Simulation summary

## willemite-II Si₃N₄
PBE results
minimum optical phonon frequency ω_min at the Γ point (imaginary modes negative): 276.4 cm-1
mean electronic dielectric constant ε_∞: 4.696
experiment: Si3N4 (amorphous): electronic permittivity 3.8

## tetragonal rutile SnO₂
GW (G₀W₀@LDA) results
calculated band gap: 2.71 eV
experiment: band gap 3.7 eV (n-type)

## trigonal TiSiC₂ [P3m1, No. 156], on the lattice of HfSiC2
PBEsol results
avg. NN distance r_NN: 2.008 angstrom
avg. NN distance at the Ti site (4 neighbors): 2.081 angstrom

## rhombohedral ordered In₀.₅Ga₀.₅P₀.₅Sb₀.₅ [R3m, No. 160], -1.5% biaxial strain in the (0001) plane
PBEsol results
lattice parameter along the a axis: 4.175 angstrom
c-axis length: 20.90 angstrom
ρ_calc: 5.324 g cm⁻³
avg. NN distance r_NN: 2.462 angstrom
shortest Ga nearest-neighbour distance: 2.350 angstrom
maximum distance from Ga to its first-shell neighbors: 2.594 angstrom

## HfMn [P-6m2]
revPBE results
remark: not the ground state
density of states within about 0.2 eV of the Fermi energy: 0.912 states/eV per atom
Fermi-surface average of v_F: 2.834 10⁵ m/s
spin polarization ratio near the Fermi energy: -11.40 %
highest spin magnetic moment among all atomic sites: 3.106 Bohr magnetons

## rhombohedral PbSnBi₂ [R3m, No. 160]
PBE+D3(BJ) results
ρ_calc: 7.204 g cm⁻³
avg. NN distance r_NN: 2.959 angstrom
lattice parameter along the a axis: 4.569 angstrom
c-axis length: 28.46 angstrom
d_avg (Bi site to first-shell neighbours): 2.991 angstrom

## tetragonal CaAl₂ZrO₆ [P4/mmm, No. 123], on the lattice of SrAl2ZrO6
SCAN results
reciprocal of the direction-averaged inverse hole effective mass: 0.806 m_e

## orthorhombic FeVO₄ [Cmmm, No. 65]
LDA results
total magnetic moment per atom: 0.25 μ_B/atom

## tetragonal TlNaI₂ [P4/mmm, No. 123], on the lattice of TlInI2
MACE-MPA-0 (machine-learned potential) results
remark: without LO-TO splitting
highest-frequency Γ mode without LO–TO splitting: 117 cm-1

## Cu2InAlSe4 [I-4], -1.5% uniaxial strain along [100]
PBE results
remark: doubtful: it includes the strain energy of another functional's geometry
E_strain: 2.258 meV/atom

## tetragonal ordered Cd₀.₅Zn₀.₅SnO₂ [P4mm, No. 99], at 6 GPa
PBE+D3(BJ) results
volumetric change: -12.02 %

## cubic Li₃SrScTe₄ [P4̄3m, No. 215]
SevenNet-0+D3(BJ) (machine-learned potential) results
bulk modulus: 28 GPa